Simulation summary

TiBr4 on clean TiN(100), intact molecule, surface coverage 0.86 nm^-2 | vdW-DF2 | length of the shortest adsorbate-to-surface Ti-N bond: 1.99 Å